compound & symmetry & case & functional & result \\
\hline
Sc$_3$Ag$_3$TeSe$_5$ & P31m & - & DFT (r2SCAN) & bulk modulus 66 GPa \\
yttrium palladium rhodium germanide Y$_2$Pd$_3$RhGe$_4$ & P-4m2 & neutral Pd vacancy (V$_{Pd}$) (5-fold site), 40-atom cell & HSEsol & density of states within about 0.4 eV of the Fermi level 0.386 states/eV per atom \\